DFT results

Crystal & Symmetry & Method & Highest phonon frequency at q = 0 for the cell used in the calculation [cm⁻¹] \\
\hline
Mg$_2$HgO$_3$ & C2/m & SevenNet-l3i5+D3(BJ) (machine-learned potential) & 721.4 \\
PbAlBHfSe$_6$ & R3 & r2SCAN & 665.6 \\